Computed values

W_Al in IrAl(110) (Al/Ir-terminated, site depth 2.2 Å); rev-vdW-DF2 (remark: this method missed its lab check on pure metals); E_f(W_Al) with respect to solid W and Al: 2.31 eV; segregation energy E_seg with respect to the same type of site at a depth of 4.4 Å (negative if this site is favoured): -0.96 eV
gaseous LaMe, name: methyllanthanum; ωB97M-V without VV10//ωB97X-D3(BJ) (remark: not checked against measurements); static isotropic electronic polarizability α_iso: 29.4 Å^3